We ran PBEsol on a (001) slab of Ni-Cu compound Ni₂Cu₃ (space group C2/m, No. 12) (5.3 Å thick film) and found that its mean distance to the nearest neighbour is 2.406 Å, its distance between the film's outermost nuclei is 4.062 Å and its shortest distance between two atoms is 2.404 Å.
When a 2D sheet of indium sulfide (InS) (space group C2/m, No. 12) (5-layer) is calculated with PBE+D3(BJ), the mean electron effective mass is 0.30 m_e.
We ran PBEsol on Al₃NO₃ (space group R-3m, No. 166) and found that its lattice constant a is 5.629 Å and its lattice constant c is 14.00 Å.
We ran r2SCAN on ZrTiCl8 (space group P2) (remark: doubtful) and found that its hole mass (harmonic mean over directions) is 2.011 m_e.